Computed values

| Crystal | Symmetry | Case | Theory | Remark | Result |
|---|---|---|---|---|---|
| I<sub>3</sub>InPb | Cmcm | - | PBE | - | heat of formation -0.70 eV per atom |
| wurtzite GeSi | P6<sub>3</sub>mc | (10-10) facet, H-terminated 6.8 Å slab | PBEsol | - | IP 4.53 eV |
| Cs4SnGeI12 | R-3m | - | PET-OMAD-S (machine-learned potential) | - | Voigt–Reuss–Hill shear modulus 5.12 GPa; VRH Young's modulus 13.43 GPa; elastic stiffness constant C<sub>11</sub> 19.22 GPa; elastic stiffness constant C<sub>12</sub> 7.86 GPa; elastic stiffness constant C<sub>13</sub> 7.57 GPa; elastic stiffness constant C<sub>33</sub> 22.96 GPa |
| thortveitite-type indium pyrosilicate | - | (1 1 0) facet, 15.6-Å-thick slab | PBEsol | - | calculated bandgap 2.29 eV |
| C<sub>3</sub>GeSi<sub>4</sub> | Cm | (0 1 0) facet, 8.1-Å-thick slab | PBE | - | IP 4.77 eV |
| Zr2N2ClBr | R3m | - | PBE+D3(BJ) | - | heat of formation -1.89 eV per atom |
| Cd<sub>3</sub>SeTe<sub>3</sub>Zn | R3m | - | r2SCAN+D3(BJ) | - | average electron effective mass 0.10 m_e |
| Ga<sub>4</sub>SSe<sub>3</sub> | Cm | sheet, 2-layer-thick film | rVV10 | doubtful | electron affinity (EA) 4.38 eV |